Relaxed structures from a DFT study of Sb on Si's site near the interface of SiO2 on Si(001) (model 3)

They can include metastable forms and reference structures, such as a clean host or a free molecule. Learned potentials proposed many of the starting structures, and made any amorphous part.

A periodic cell (H6O69SbSi132, charge -1), relaxed in r2SCAN:
208
Lattice="10.8886 0 0 0 10.8886 0 0.5359 0.1607 30.0152" pbc="T T T"
O 2.869 7.955 0.077
O 8.213 2.641 0.241
Si 4.244 8.912 0.234
Si 4.404 4.18 0.582
Si 1.639 7.026 0.619
Si 1.253 1.43 0.747
Si 7.105 1.508 0.766
Si 9.331 3.712 0.812
Si 7.493 7.357 0.809
Si 9.159 9.113 0.769
O 3.651 10.323 0.892
Si 2.787 5.366 1.875
Si 2.766 0.205 2.027
Si 8.332 5.494 1.977
Si 5.606 8.092 2.005
Si 0.118 8.22 1.977
Si 5.637 2.822 2.056
Si 8.24 10.837 2.097
Si 10.833 2.636 2.212
Si 1.447 4.069 3.347
Si 4.21 6.704 3.301
Si 1.476 9.585 3.347
Si 4.21 1.466 3.387
Si 6.971 4.167 3.416
Si 9.722 6.796 3.376
Si 6.815 9.535 3.419
Si 9.577 1.235 3.535
Si 2.862 8.151 4.638
Si 8.272 8.165 4.699
Si 5.521 0.05 4.762
Si 8.268 2.729 4.777
Si 2.818 2.759 4.752
Si 0.153 5.444 4.756
Si 5.54 5.441 4.765
Si 0.133 10.839 4.819
Si 1.478 1.366 6.116
Si 6.901 1.382 6.13
Si 4.197 4.089 6.128
Si 9.666 4.074 6.107
Si 1.523 6.821 6.076
Si 6.92 6.819 6.092
Si 4.17 9.524 6.067
Si 9.629 9.483 6.125
Si 8.285 5.438 7.44
Si 5.555 8.191 7.443
Si 5.548 2.728 7.486
Si 11.012 2.717 7.482
Si 2.856 5.469 7.474
Si 11.018 8.14 7.453
Si 2.827 10.877 7.454
Si 8.283 10.893 7.463
Si 4.186 1.358 8.809
Si 9.642 1.358 8.844
Si 1.498 4.081 8.82
Si 6.934 4.089 8.824
Si 4.217 6.83 8.839
Si 9.66 6.778 8.805
Si 1.466 9.519 8.817
Si 6.906 9.547 8.821
Si 8.282 8.149 10.13
Si 2.862 2.725 10.183
Si 8.28 2.73 10.204
Si 11.017 5.42 10.17
Si 5.59 5.456 10.185
Si 2.836 8.187 10.192
Si 5.539 10.922 10.173
Si 11.01 10.875 10.19
Si 1.508 1.352 11.532
Si 4.239 4.088 11.546
Si 1.494 6.77 11.525
Si 6.958 6.81 11.545
Si 9.617 9.492 11.503
Si 4.185 9.583 11.542
Si 6.871 1.395 11.556
Si 9.669 4.083 11.56
Si 10.954 8.084 12.839
Si 5.575 8.216 12.828
Si 8.21 10.842 12.819
Si 11.05 2.706 12.877
Si 2.9 5.45 12.899
Si 8.318 5.451 12.934
Si 5.562 2.776 12.993
Si 2.845 10.924 12.961
Si 9.591 1.31 14.085
Si 1.424 9.431 14.136
Si 1.557 4.057 14.237
Si 4.273 6.888 14.215
Si 9.662 6.788 14.342
Si 6.885 9.522 14.262
Si 4.203 1.412 14.384
Si 6.967 4.157 14.359
Si 10.884 10.75 15.396
Si 2.81 8.175 15.531
Si 8.377 2.675 15.553
Si 11.1 5.388 15.61
Si 8.266 8.197 15.647
Si 5.762 5.761 15.66
Si 5.581 10.904 15.678
Si 3.054 2.981 15.753
O 1.078 0.881 16.094
Si 10.12 3.635 16.802
Si 7.262 1.144 16.936
Si 4.216 4.633 16.874
Si 1.789 6.564 16.906
Si 4.001 9.637 16.89
Si 9.406 9.758 16.917
Si 0.844 2.002 17.24
O 2.356 2.605 17.248
Si 6.912 7.135 17.25
O 3.01 5.607 17.44
O 8.347 10.905 17.448
H 3.096 10.567 17.623
O 5.001 3.995 18.15
O 6.73 1.975 18.237
H 9.737 4.002 18.179
O 1.075 7.212 18.22
O 9.989 8.994 18.248
Si 5.382 8.544 18.376
O 0.362 1.203 18.559
Si 6.302 3.395 18.885
O 7.553 4.437 18.863
O 9.556 6.428 18.934
Si 10.61 7.671 18.964
Si 7.979 6.003 19.103
O 6.007 9.816 19.232
O 4.755 7.525 19.509
Si 10.939 1.215 20.141
O 9.339 1.143 20.441
O 5.85 3.13 20.396
O 11.02 8.105 20.466
O 4.678 0.789 20.734
O 0.67 2.579 20.717
O 7.702 6.278 20.688
Si 5.665 10.402 20.713
O 0.71 10.748 20.756
O 3.26 2.946 21.002
Si 4.557 7.671 21.119
Si 4.723 2.332 21.235
O 1.611 4.946 21.445
Si 10.932 9.419 21.411
O 7.05 10.892 21.361
O 3.038 7.251 21.47
O 4.917 9.205 21.52
Si 8.61 0.262 21.606
Si 1.799 3.325 21.597
O 9.356 9.713 21.663
O 5.518 6.685 21.945
Si 6.995 6.078 22.141
Si 2.372 6.06 22.344
O 6.933 4.53 22.616
O 5.2 2.488 22.773
O 0.795 9.144 22.803
O 8.8 1.044 22.992
O 1.577 2.798 23.102
O 3.532 5.261 23.135
O 7.732 6.918 23.302
O 1.409 6.691 23.465
Si 6.187 3.476 23.61
H 1.98 3.257 23.85
Si 0.672 8.032 23.97
O 10.036 7.644 24.201
O 7.238 2.566 24.416
Si 8.135 1.223 24.456
O 5.324 4.314 24.691
Si 3.935 5.133 24.697
Si 8.585 7.161 24.655
O 7.262 10.776 24.767
O 2.696 4.277 25.314
O 4.096 6.599 25.349
O 1.3 8.603 25.324
O 9.36 1.439 25.483
O 8.688 5.773 25.492
O 5.449 8.892 25.537
O 7.964 8.334 25.569
H 2.716 10.664 25.718
Si 6.926 9.56 25.803
O 0.753 2.699 26.178
Si 4.589 7.776 26.353
Si 2.119 9.506 26.39
Si 10.14 2.244 26.642
Si 2.027 3.591 26.628
O 9.309 3.6 26.972
Si 8.898 5.171 26.986
O 3.3 8.539 26.979
O 3.168 2.678 27.305
O 7 10.149 27.292
O 5.785 2.043 27.436
O 4.987 4.598 27.372
O 5.504 7.117 27.526
O 1.119 10.023 27.549
O 1.573 4.784 27.608
O 10.107 6.009 27.704
O 7.516 5.365 27.796
O 10.319 1.203 27.874
Si 4.658 3.071 27.863
Si 5.96 5.67 28.103
Sb 5.58 11.012 28.365
Si 11.375 5.478 28.576
Si 11.051 10.825 28.584
O 9.993 9.777 29.229
O 1.253 6.655 29.369
H 7.716 7.304 29.392
O 4.493 3.218 29.492
O 6.948 0.79 29.623
O 10.798 4.351 29.575
O 5.726 5.515 29.716
O 1.035 0.471 29.828
H 2.376 2.597 29.865

A periodic cell (H6O69SbSi132, charge -1), relaxed in r2SCAN:
208
Lattice="10.8886 0 0 0 10.8886 0 0.5359 0.1607 30.0152" pbc="T T T"
O 2.785 8.082 0.234
O 8.304 2.685 0.266
Si 4.396 4.207 0.558
Si 1.362 1.262 0.719
Si 7.142 1.586 0.709
Si 1.586 7.052 0.67
Si 4.026 9.067 0.741
Si 9.439 3.724 0.839
Si 7.433 7.355 0.815
Si 9.102 9.111 0.756
Si 2.775 5.363 1.876
Si 2.891 10.835 1.926
Si 5.636 2.827 2.021
Si 8.341 5.487 1.977
Si 0.049 8.214 2.001
Si 5.583 8.049 2.132
Si 8.199 10.847 2.061
Si 0.053 2.553 2.174
Si 4.224 1.372 3.292
Si 1.471 4.028 3.344
Si 1.479 9.541 3.343
Si 6.978 4.141 3.404
Si 4.191 6.635 3.366
Si 9.705 6.77 3.401
Si 9.596 1.211 3.49
Si 6.84 9.529 3.452
Si 2.852 2.686 4.7
Si 8.289 2.701 4.749
Si 0.159 5.404 4.748
Si 2.844 8.112 4.66
Si 8.28 8.139 4.726
Si 5.522 0.035 4.762
Si 5.558 5.383 4.791
Si 0.136 10.811 4.799
Si 1.484 1.34 6.092
Si 6.915 1.364 6.117
Si 4.202 4.019 6.117
Si 9.667 4.047 6.099
Si 1.513 6.78 6.088
Si 6.917 6.794 6.105
Si 4.167 9.501 6.064
Si 9.643 9.463 6.127
Si 8.291 5.414 7.44
Si 5.55 8.17 7.445
Si 2.824 10.855 7.446
Si 5.564 2.696 7.488
Si 11.02 2.692 7.467
Si 2.862 5.421 7.461
Si 11.019 8.112 7.459
Si 8.288 10.87 7.456
Si 4.19 1.332 8.802
Si 9.648 1.338 8.835
Si 1.498 4.053 8.816
Si 6.939 4.069 8.825
Si 4.216 6.797 8.829
Si 9.66 6.755 8.808
Si 1.469 9.497 8.815
Si 6.909 9.526 8.816
Si 8.282 8.13 10.128
Si 2.868 2.703 10.178
Si 8.289 2.711 10.199
Si 5.593 5.438 10.182
Si 11.022 5.399 10.168
Si 2.839 8.161 10.184
Si 5.543 10.901 10.169
Si 11.013 10.856 10.186
Si 1.511 1.335 11.528
Si 6.873 1.38 11.549
Si 4.241 4.072 11.541
Si 1.496 6.753 11.523
Si 6.958 6.795 11.544
Si 9.619 9.476 11.498
Si 4.187 9.562 11.535
Si 9.672 4.067 11.557
Si 10.957 8.071 12.835
Si 5.577 8.203 12.828
Si 8.212 10.829 12.812
Si 11.057 2.693 12.873
Si 2.905 5.438 12.896
Si 8.321 5.438 12.931
Si 5.567 2.764 12.988
Si 2.849 10.907 12.955
Si 9.592 1.3 14.076
Si 1.428 9.418 14.133
Si 1.56 4.048 14.235
Si 4.274 6.877 14.216
Si 9.664 6.779 14.339
Si 6.886 9.514 14.259
Si 4.206 1.402 14.377
Si 6.968 4.15 14.357
Si 10.888 10.744 15.386
Si 8.382 2.668 15.544
Si 2.813 8.166 15.533
Si 11.105 5.385 15.606
Si 8.269 8.191 15.643
Si 3.062 2.974 15.747
Si 5.766 5.758 15.662
Si 5.585 10.9 15.674
O 1.08 0.882 16.076
Si 10.122 3.633 16.794
Si 7.268 1.143 16.933
Si 4.221 4.626 16.875
Si 1.791 6.558 16.912
Si 4.002 9.637 16.885
Si 9.411 9.755 16.907
Si 0.847 2 17.226
O 2.361 2.598 17.24
Si 6.913 7.14 17.253
O 3.013 5.598 17.441
O 8.351 10.901 17.44
H 3.093 10.571 17.608
O 5.009 3.99 18.149
O 6.746 1.981 18.233
H 9.734 3.998 18.169
O 1.078 7.204 18.227
O 9.998 8.992 18.235
Si 5.386 8.56 18.379
O 0.358 1.2 18.54
Si 6.315 3.399 18.884
O 7.561 4.448 18.865
O 9.557 6.435 18.945
Si 10.614 7.676 18.966
Si 7.979 6.015 19.111
O 6.007 9.841 19.226
O 4.764 7.547 19.518
Si 10.94 1.241 20.123
O 9.34 1.181 20.427
O 5.868 3.135 20.397
O 11.015 8.132 20.463
O 4.669 0.815 20.725
O 0.678 2.612 20.675
O 7.691 6.298 20.692
Si 5.666 10.435 20.706
O 0.706 10.778 20.749
O 3.265 2.983 20.961
Si 4.557 7.707 21.125
Si 4.719 2.358 21.224
O 7.047 10.942 21.347
O 1.622 4.982 21.398
Si 10.922 9.451 21.402
O 3.032 7.3 21.466
O 4.923 9.24 21.519
Si 8.608 0.307 21.596
Si 1.805 3.362 21.555
O 9.346 9.752 21.647
O 5.516 6.728 21.962
Si 6.989 6.106 22.151
Si 2.353 6.099 22.318
O 6.909 4.558 22.613
O 5.167 2.526 22.769
O 0.776 9.18 22.797
O 8.805 1.096 22.979
O 1.581 2.838 23.061
O 3.512 5.317 23.125
O 7.739 6.93 23.314
O 1.346 6.707 23.412
Si 6.156 3.51 23.608
H 1.986 3.297 23.808
Si 0.653 8.058 23.954
O 10.015 7.711 24.232
Si 8.116 1.261 24.437
O 7.213 2.599 24.4
O 5.297 4.358 24.685
Si 3.911 5.187 24.689
Si 8.569 7.205 24.678
O 7.247 10.802 24.702
O 2.665 4.319 25.279
O 4.072 6.65 25.346
O 1.333 8.599 25.292
O 9.318 1.48 25.491
O 8.697 5.827 25.532
O 5.41 8.951 25.51
O 7.916 8.375 25.572
H 2.67 10.705 25.726
Si 6.887 9.619 25.771
O 0.712 2.742 26.17
Si 4.569 7.835 26.346
Si 2.093 9.526 26.38
Si 1.978 3.657 26.596
Si 10.107 2.275 26.651
O 9.291 3.637 27.007
Si 8.865 5.206 27.024
O 3.28 8.584 26.989
O 6.956 10.267 27.232
O 5.747 2.192 27.292
O 3.112 2.766 27.307
O 4.896 4.722 27.362
O 1.513 4.883 27.529
O 5.504 7.201 27.516
O 1.045 10.005 27.512
Si 4.62 3.172 27.803
O 7.459 5.383 27.791
O 10.04 6.045 27.799
O 10.303 1.218 27.872
Si 5.915 5.748 28.098
Sb 5.594 0.307 28.312
Si 11.374 5.535 28.581
Si 11.001 10.809 28.564
O 9.936 9.766 29.212
O 7.035 1.048 29.441
O 4.512 3.259 29.446
O 1.285 6.71 29.353
H 7.662 7.29 29.404
O 10.906 4.385 29.61
O 5.597 9.563 29.589
O 5.685 5.576 29.712
O 1.001 0.405 29.818
H 2.527 2.402 29.84

A periodic cell (H6O69SbSi132, charge -1), relaxed in r2SCAN:
208
Lattice="10.8886 0 0 0 10.8886 0 0.5359 0.1607 30.0152" pbc="T T T"
O 8.27 2.712 0.172
Si 3.733 9.596 0.174
Si 7.114 1.583 0.597
Si 1.574 7.263 0.551
Si 1.277 1.315 0.729
Si 9.426 3.736 0.746
Si 4.209 4.512 0.71
Si 9.115 9.17 0.725
Si 7.579 7.335 0.775
O 5.056 8.923 0.827
Si 5.52 2.856 1.835
Si 2.834 0.085 1.915
Si 8.391 5.481 1.943
Si 8.233 0.058 2.021
Si 2.782 5.757 2.008
Si 0.045 8.308 1.97
Si 0.046 2.679 2.141
Si 5.805 8.149 2.051
Si 4.23 1.451 3.248
Si 1.488 4.187 3.291
Si 6.902 4.169 3.272
Si 1.472 9.63 3.317
Si 9.73 6.817 3.359
Si 4.254 6.94 3.384
Si 9.607 1.323 3.461
Si 6.926 9.637 3.454
Si 2.861 2.797 4.636
Si 5.534 0.118 4.724
Si 8.247 2.791 4.684
Si 0.168 5.485 4.74
Si 5.579 5.504 4.699
Si 8.326 8.199 4.704
Si 2.854 8.288 4.696
Si 0.138 10.911 4.769
Si 1.497 1.441 6.047
Si 4.214 4.137 6.046
Si 6.916 1.448 6.082
Si 9.646 4.123 6.053
Si 1.531 6.873 6.063
Si 6.939 6.864 6.067
Si 9.666 9.543 6.101
Si 4.186 9.632 6.082
Si 2.829 0.084 7.438
Si 8.287 0.051 7.42
Si 5.563 2.794 7.435
Si 11.008 2.766 7.422
Si 2.87 5.499 7.427
Si 8.297 5.486 7.418
Si 0.146 8.192 7.438
Si 5.56 8.237 7.412
Si 4.201 1.432 8.781
Si 9.652 1.397 8.801
Si 1.498 4.12 8.774
Si 6.943 4.133 8.796
Si 9.672 6.825 8.781
Si 4.226 6.861 8.801
Si 1.485 9.573 8.79
Si 6.918 9.588 8.786
Si 5.544 0.074 10.135
Si 11.025 5.455 10.138
Si 8.286 8.187 10.103
Si 2.861 2.773 10.155
Si 8.287 2.76 10.17
Si 5.594 5.49 10.157
Si 2.845 8.219 10.158
Si 11.013 10.912 10.159
Si 1.514 1.383 11.5
Si 6.878 1.421 11.529
Si 4.241 4.123 11.523
Si 9.677 4.11 11.526
Si 1.503 6.799 11.497
Si 6.964 6.84 11.515
Si 9.625 9.524 11.477
Si 4.195 9.613 11.508
Si 11.052 2.726 12.848
Si 10.958 8.107 12.812
Si 5.578 8.238 12.799
Si 8.215 10.864 12.798
Si 2.902 5.475 12.88
Si 8.319 5.469 12.901
Si 2.845 10.946 12.929
Si 5.556 2.793 12.967
Si 9.6 1.326 14.066
Si 1.43 9.451 14.112
Si 1.562 4.065 14.214
Si 4.279 6.907 14.192
Si 6.89 9.531 14.236
Si 6.968 4.168 14.326
Si 9.666 6.8 14.31
Si 4.197 1.423 14.365
Si 10.879 10.75 15.381
Si 8.371 2.684 15.529
Si 2.813 8.19 15.507
Si 11.097 5.392 15.576
Si 5.755 5.755 15.633
Si 8.259 8.189 15.623
Si 5.578 10.904 15.648
Si 3.032 2.973 15.753
O 1.061 0.863 16.12
Si 10.113 3.643 16.777
Si 7.256 1.14 16.903
Si 4.208 4.626 16.855
Si 1.788 6.567 16.865
Si 4.014 9.634 16.879
Si 9.395 9.747 16.895
O 2.324 2.603 17.248
Si 6.917 7.108 17.229
Si 0.811 1.994 17.253
O 3.008 5.614 17.408
O 8.341 10.903 17.419
H 3.117 10.564 17.621
O 4.989 3.995 18.137
H 9.731 4.024 18.148
O 6.705 1.957 18.204
O 1.065 7.212 18.173
O 9.974 8.982 18.229
Si 5.393 8.515 18.355
O 11.171 1.208 18.567
O 7.543 4.402 18.839
Si 6.283 3.37 18.866
O 9.551 6.408 18.899
Si 10.603 7.653 18.929
Si 7.982 5.963 19.089
O 6.022 9.771 19.231
O 4.768 7.477 19.471
Si 10.9 1.178 20.162
O 5.83 3.083 20.373
O 11.034 8.06 20.43
O 9.317 1.106 20.547
O 4.682 0.728 20.729
O 0.649 2.537 20.725
O 7.736 6.193 20.687
Si 5.664 10.336 20.717
O 0.69 10.702 20.735
O 3.245 2.88 20.974
Si 4.573 7.591 21.083
Si 4.712 2.276 21.217
O 3.057 7.156 21.426
Si 10.938 9.359 21.392
O 7.037 10.812 21.395
O 1.597 4.879 21.466
O 4.915 9.125 21.503
Si 1.795 3.258 21.599
O 9.357 9.621 21.647
Si 8.596 0.161 21.671
O 5.533 6.59 21.893
Si 7.005 5.978 22.128
Si 2.402 5.986 22.332
O 6.949 4.427 22.611
O 5.179 2.434 22.757
O 0.815 9.075 22.775
O 8.757 0.826 23.12
O 1.596 2.696 23.092
O 3.567 5.158 23.091
O 7.712 6.813 23.305
O 1.506 6.652 23.486
Si 6.189 3.384 23.61
H 2.022 3.121 23.846
Si 0.684 7.961 23.943
O 10.058 7.493 24.078
O 7.179 2.423 24.435
Si 8.086 1.084 24.57
Si 8.623 7.046 24.62
O 5.353 4.248 24.697
Si 3.943 5.028 24.657
O 7.243 10.679 25.049
O 2.732 4.128 25.26
O 4.035 6.476 25.34
O 1.211 8.564 25.329
O 8.751 5.66 25.465
O 9.31 1.41 25.568
O 8.067 8.216 25.559
O 5.521 8.667 25.569
H 2.703 10.585 25.653
Si 6.972 9.343 25.984
O 0.682 2.736 26.122
Si 4.555 7.633 26.357
Si 2.102 9.446 26.357
Si 1.941 3.631 26.583
Si 10.122 2.236 26.68
O 3.277 8.464 26.92
Si 8.902 5.157 27.001
O 9.295 3.58 27.064
O 1.505 4.942 27.411
O 2.96 2.74 27.454
O 6.995 9.664 27.539
O 1.161 10.012 27.547
O 5.14 4.222 27.583
O 5.325 6.882 27.569
O 10.056 6.05 27.738
O 7.505 5.376 27.762
O 10.393 1.209 27.905
Sb 5.634 0.29 28.201
Si 5.954 5.51 28.159
Si 4.16 3.216 28.442
Si 11.395 5.559 28.523
Si 11.06 10.778 28.579
O 4.867 2.013 29.175
O 9.975 9.724 29.161
O 1.29 6.728 29.315
O 7.184 0.808 29.384
H 7.674 7.327 29.392
O 10.915 4.389 29.526
O 3.603 4.183 29.642
H 2.344 2.374 29.736
O 5.83 5.511 29.789
O 0.968 0.339 29.91
O 3.156 8.541 29.955

A periodic cell (H6O69SbSi132, charge -1), relaxed in r2SCAN:
208
Lattice="10.8886 0 0 0 10.8886 0 0.5359 0.1607 30.0152" pbc="T T T"
O 2.532 8.271 0.119
O 8.272 2.761 0.346
Si 3.417 9.687 0.262
Si 4.358 4.108 0.602
Si 1.493 7.125 0.62
Si 1.222 1.388 0.803
Si 7.176 1.626 0.828
Si 7.488 7.379 0.791
Si 9.128 9.142 0.766
Si 9.4 3.818 0.89
O 4.881 9.134 0.882
Si 2.755 5.439 1.805
Si 8.307 5.549 2.031
Si 5.655 8.21 1.988
Si 2.668 0.1 2.094
Si 5.604 2.819 2.104
Si 10.903 8.235 2.055
Si 8.246 10.877 2.113
Si 10.864 2.678 2.25
Si 4.162 6.808 3.227
Si 1.466 4.129 3.344
Si 4.163 1.414 3.365
Si 6.923 4.205 3.435
Si 1.364 9.602 3.437
Si 9.664 6.821 3.459
Si 6.849 9.585 3.481
Si 9.565 1.292 3.557
Si 2.82 2.775 4.727
Si 5.497 5.528 4.73
Si 2.81 8.183 4.651
Si 5.495 0.071 4.785
Si 8.232 2.768 4.792
Si 0.141 5.46 4.776
Si 8.253 8.194 4.777
Si 10.949 10.877 4.885
Si 1.457 1.408 6.116
Si 6.863 1.422 6.145
Si 4.166 4.142 6.102
Si 9.643 4.099 6.122
Si 1.491 6.85 6.099
Si 6.873 6.851 6.12
Si 4.139 9.543 6.079
Si 9.578 9.532 6.194
Si 8.257 5.467 7.449
Si 8.224 0.044 7.504
Si 10.988 2.742 7.493
Si 5.518 2.788 7.479
Si 2.825 5.493 7.483
Si 5.514 8.219 7.47
Si 10.992 8.175 7.476
Si 2.801 10.913 7.455
Si 4.161 1.4 8.803
Si 1.47 4.106 8.831
Si 6.911 4.118 8.835
Si 9.631 6.808 8.815
Si 1.448 9.553 8.828
Si 9.617 1.385 8.858
Si 4.185 6.848 8.854
Si 6.862 9.575 8.85
Si 8.254 8.175 10.142
Si 5.502 0.072 10.184
Si 2.837 2.749 10.191
Si 8.259 2.758 10.213
Si 10.99 5.446 10.176
Si 5.566 5.48 10.196
Si 2.812 8.214 10.2
Si 10.986 10.899 10.201
Si 1.486 1.374 11.54
Si 1.473 6.792 11.526
Si 9.597 9.511 11.513
Si 4.159 9.611 11.549
Si 6.853 1.419 11.56
Si 4.22 4.106 11.554
Si 9.648 4.107 11.567
Si 6.937 6.831 11.554
Si 10.936 8.097 12.843
Si 5.556 8.242 12.829
Si 8.191 10.866 12.823
Si 11.03 2.727 12.883
Si 2.88 5.473 12.899
Si 8.299 5.469 12.941
Si 5.549 2.792 12.998
Si 2.82 10.943 12.968
Si 9.575 1.328 14.093
Si 1.407 9.442 14.138
Si 1.541 4.077 14.237
Si 4.257 6.907 14.211
Si 9.654 6.795 14.347
Si 6.872 9.538 14.262
Si 4.193 1.423 14.381
Si 6.956 4.169 14.365
Si 10.877 10.766 15.396
Si 2.793 8.187 15.531
Si 8.365 2.688 15.568
Si 11.085 5.393 15.625
Si 5.752 5.78 15.649
Si 8.268 8.217 15.635
Si 3.056 3.004 15.733
Si 5.563 10.909 15.68
O 1.09 0.896 16.067
Si 10.123 3.625 16.82
Si 7.246 1.144 16.934
Si 4.209 4.652 16.864
Si 1.779 6.577 16.909
Si 3.992 9.633 16.897
Si 9.404 9.771 16.919
Si 0.869 2 17.232
O 2.372 2.62 17.231
Si 6.921 7.14 17.224
O 3.003 5.621 17.439
O 8.337 10.912 17.446
H 3.096 10.556 17.65
O 4.988 3.997 18.134
O 6.7 1.961 18.237
H 9.76 3.983 18.204
O 1.079 7.233 18.226
O 9.982 9.002 18.25
Si 5.397 8.534 18.36
O 0.451 1.173 18.553
O 7.549 4.421 18.81
Si 6.287 3.392 18.866
O 9.56 6.425 18.901
Si 10.604 7.676 18.961
Si 7.984 5.985 19.057
O 6.012 9.816 19.206
O 4.816 7.499 19.504
Si 10.979 1.188 20.122
O 9.368 1.097 20.339
O 5.838 3.139 20.382
O 10.997 8.098 20.471
O 7.706 6.232 20.643
O 4.686 0.779 20.72
O 0.669 2.562 20.724
Si 5.683 10.399 20.69
O 0.731 10.729 20.776
O 3.256 2.925 20.998
Si 4.614 7.649 21.111
Si 4.726 2.322 21.223
O 7.072 10.908 21.309
O 3.097 7.207 21.444
Si 10.935 9.406 21.43
Si 8.632 0.281 21.543
O 1.62 4.932 21.462
O 4.958 9.19 21.506
Si 1.801 3.308 21.601
O 9.366 9.73 21.688
O 5.571 6.675 21.96
Si 7.04 6.028 22.11
Si 2.436 6.028 22.336
O 6.968 4.483 22.594
O 5.21 2.47 22.759
O 0.794 9.104 22.817
O 8.84 1.162 22.868
O 1.584 2.776 23.106
O 3.584 5.186 23.105
O 7.845 6.853 23.231
O 1.56 6.697 23.501
Si 6.215 3.438 23.595
H 1.998 3.225 23.851
Si 0.745 7.995 23.993
O 10.151 7.469 24.22
Si 8.182 1.19 24.348
O 7.232 2.5 24.417
O 7.356 10.673 24.485
Si 8.661 7.063 24.608
O 5.38 4.295 24.682
Si 3.994 5.118 24.668
O 4.199 6.609 25.257
O 1.334 8.617 25.343
O 9.404 1.396 25.387
O 2.773 4.29 25.355
O 8.658 5.679 25.459
O 8.063 8.278 25.468
O 5.601 8.886 25.706
Si 7.109 9.57 25.679
H 2.783 10.639 25.812
O 0.739 2.769 26.11
Si 4.671 7.714 26.358
Si 2.179 9.461 26.443
Si 10.162 2.198 26.566
Si 2.014 3.622 26.63
O 9.287 3.514 26.949
Si 8.9 5.09 26.953
O 3.363 8.459 26.967
O 7.435 10.405 26.998
O 3.043 2.642 27.377
O 5.162 4.212 27.398
O 5.455 6.877 27.513
O 5.354 1.479 27.554
O 1.585 4.825 27.613
O 10.099 5.958 27.641
O 1.183 9.947 27.625
O 10.392 1.147 27.777
O 7.548 5.281 27.805
Si 4.55 2.796 27.971
Si 5.973 5.445 28.084
Sb 6.066 10.736 28.469
Si 11.364 5.516 28.559
Si 11.067 10.792 28.58
O 9.972 9.769 29.216
O 1.177 6.748 29.326
H 7.692 7.255 29.391
O 7.129 1.116 29.506
O 4.461 3.07 29.578
O 10.828 4.428 29.616
O 5.716 5.371 29.693
O 0.943 0.477 29.877
H 2.382 2.522 29.918
